Calculated properties

r²SCAN+rVV10 predicts that rock-salt SrTe (Fm-3m) has a magnetic moment of 0.00 μB per atom.
In the lab, Bi2Te3 (R-3m) shows a linear thermal expansion coefficient of 16 10⁻⁶/K (tetradymite, 300 K) and a Grüneisen parameter of 1.5. r²SCAN+rVV10, quasi-harmonic to first order predicts that rhombohedral bismuth telluride has an average linear CTE at 300 K (r2SCAN) of 13.2 ppm/°C, a mean linear CTE (300–1000 K, r2SCAN) of 13.3 ppm/°C, an average Grüneisen parameter at 300 K (r2SCAN) of 0.92 and an α$_V$ B$_T$ (300 K, r²SCAN) of 1.07 MPa/K.
r²SCAN+rVV10 gives the (111) surface of LiIn4GeBi3 (P-43m) a surface energy of 0.57 J/m².
HSE06 hybrid DFT predicts that Mn$_4$HTe$_2$Br$_3$ (No. 17) has a computed E$_g$ (direct) of 1.03 eV.